DFT results

Q: What does PBEsol on r2SCAN+rVV10 geometries give for a freestanding HfO2 membrane with (011) faces and 8 cation layers, derived from the polar oIII polymorph (Pca2_1) (polar axis [001], HCl-covered surfaces (3 HCl/37 Å² each)) (remark: not checked against measurements; it may have no barrier to the lower form; sensitive to the arrangement of H; only metastable)?
A: The vacuum level difference between the polar faces (positive minus negative) is -0.48 eV.

Q: What does r2SCAN+rVV10 give for a freestanding Hf0.5Zr0.5O2 membrane with (111) faces and 5 cation layers, derived from the polar oIII polymorph (Pca2_1) (polar axis: c, cation order: alternating Hf/Zr planes, cell: 1×2 (91 Å²), adsorbates per cell: 1 OH⁻ (positive face) and 1 H⁺ (negative face)) (remark: not checked against measurements; sensitive to the arrangement of H)?
A: The vacuum level difference between the polar faces (positive minus negative) is -0.71 eV and the change in ionization potential relative to the bare film (from the bulk VBM, averaged over both surfaces) is -0.33 eV.

Q: What does PBEsol on r2SCAN+rVV10 geometries give for a freestanding ZrO2 membrane with (001) faces and 6 cation layers, derived from the polar oIII polymorph (Pca2_1) (polar axis ∥ c, biaxial strain ε = +1.5%, 1 × (OH⁻ on the +P face, H⁺ on the −P face) added per 27 Å² surface cell) (remark: not checked against measurements; sensitive to the arrangement of H)?
A: The vacuum level difference between the polar faces (positive minus negative) is 0.23 eV.

Q: What does r2SCAN+rVV10 give for the 4-cation-layer free-standing (0001) slab of hexagonal wurtzite GaN (P63mc) (OH⁻/H⁺ adsorbed on the positive/negative polar surface, 3 of each per 2×2 supercell of area 35 Å²) (remark: not checked against measurements; sensitive to the arrangement of H)?
A: The vacuum level difference between the polar faces (positive minus negative) is 0.69 eV.

Q: What does r2SCAN+rVV10 give for the 6-cation-layer free-standing (0001) slab of hexagonal wurtzite AlN (P63mc) (OH⁻/H⁺ adsorbed on the positive/negative polar surface, 4 of each per 2×2 supercell of area 33 Å²) (remark: not checked against measurements; unsure, as the film's gap is nearly or fully closed in r2SCAN+rVV10; sensitive to the arrangement of H)?
A: The vacuum level difference between the polar faces (positive minus negative) is 2.15 eV.